Calculated properties

compound, space group, case, theory, remark, result
wurtzite gallium mononitride, No. 186, "interstitial hydrogen atom neighboring a substitutional iron impurity at the gallium site (H_{i}–Fe_{Ga}), charge +1, C3v symmetry, local vibrational mode: the 3rd highest of 3, mostly of atoms other than the defect's H, in a phonon gap", DFT (r2SCAN), "its lab check passed, but had no case like this", isotope shift of the harmonic wavenumber (D in place of the defect's H) -8.0 cm-1; harmonic H/D wavenumber ratio (D in place of the defect's H) 1.017; isotope shift of the harmonic wavenumber (¹⁵N in place of ¹⁴N at an N 1.02 Å from the defect's H) -8.8 cm-1
m-hafnium(IV) oxide, -, "interstitial hydrogen atom neighboring a substitutional sulfur impurity at the oxygen site (H_{i}–S_{O}), charge +3, at a 3-fold site of O, C1 symmetry, local vibrational mode: the highest of 2, mainly a stretch of O-H", DFT (r2SCAN), -, isotope shift of the harmonic wavenumber (D in place of the defect's H) -958.9 cm-1; harmonic H/D wavenumber ratio (D in place of the defect's H) 1.376; isotope shift of the harmonic wavenumber (¹⁸O in place of ¹⁶O at an O 0.98 Å from the defect's H) -10.8 cm-1